Simulation summary

BeAl2Si34C36 (space group Cm) (no spin) was studied in r2SCAN, where its D_calc equals 3.19 g/cm3 and its cohesive energy Ec equals 6.33 eV/atom.

double perovskite La2CoTiO6 was studied in r2SCAN+U, where its D_calc equals 6.45 g/cm3 and its formation energy ΔEcp relative to the most competing phases equals -31 meV per atom.

Rb12AuU5Br36 (space group P-1) was studied in r2SCAN+U, where its D_calc equals 4.36 g/cm3 and its formation energy ΔEcp relative to the most competing phases equals 12 meV per atom.

NaSbO2 (space group Ccc2) was studied in r2SCAN, where its D_calc equals 4.12 g/cm3 and its cohesive energy Ec equals 3.88 eV/atom.